DFT results

crystal & symmetry & case & theory & remark & result \\
\hline
In2AlAsSb2 & P3m1 & (11-20) surface, 6.7 Å film & PBEsol & - & conduction band minimum below the vacuum level 4.46 eV \\
Rb2GeS3 & C2/m & - & PBE & - & computed maximum bandgap in the neighbourhood of the Fermi energy 2.267 eV; computed energy separation between the highest filled and lowest empty states 2.267 eV \\
B8CrW & No. 12 & neutral V_B defect (site 3 of 4), 30-atom supercell, elemental reference states & PBEsol & doubtful: it includes the strain energy of another functional's geometry & E_form 2.97 eV \\
GaIn5Se6 & No. 8 & sheet, 1L & r²SCAN+D3(BJ) & - & E_form -0.60 eV atom⁻¹ \\
ordered Sn0.5Ge0.5 & No. 44 & In_Sn defect (site 5 of 5), 1 out of 15 & PBEsol & doubtful: it relaxed to a cell whose proportions differ from the given one's by over 8% & DOS within ~0.4 eV of EF 0.128 states/eV per atom \\
SnHfS3 & Pnma & (010) surface, 3.7 Å film & HSE06 & - & computed electronic band gap 2.91 eV \\
rock-salt RbBr & Fm-3m & (110) surface, 12.4 Å film & SevenNet-l3i5+D3(BJ) (machine-learned potential) & - & surface energy σ 0.27 J/m2 \\
NaO2Sb & No. 15 & (001) face, slab thickness = 8.7 Å & MACE-MPA-0+D3(BJ) (machine-learned potential) & - & surface energy σ 0.64 J/m2 \\
C4Cr3Nb & No. 12 & - & PET-OMat-S (machine-learned potential) & - & bulk modulus K 208 GPa \\
Al3NiPd2Y3 & No. 174 & - & PBE & - & E_form -0.77 eV atom⁻¹ \\
AsHgO6Sb & No. 149 & - & PBE & doubtful & ε∞ (isotropic average) 5.299; directionally averaged long-wavelength refractive index 2.302 \\
BiSbSe3 & No. 160 & - & SevenNet-l3i5+D3(BJ) (machine-learned potential) & - & elastic modulus C44 23.92 GPa; ν_VRH 0.301 \\